DFT results

uncovered (110) surface of TiO$_{2}$ in the rutile structure, ligand transfer O* + SOCl2 → O-SOCl* + Cl*, which hands Cl to a top Ti atom (originally bonded to 5 O), 1.15 nm² surface cell; r²SCAN+rVV10 (remark: sensitive to the slab's thickness); length of the newly formed Cl-Ti bond in the product 2.23 angstrom; length of the newly formed S-O bond in the product 1.55 angstrom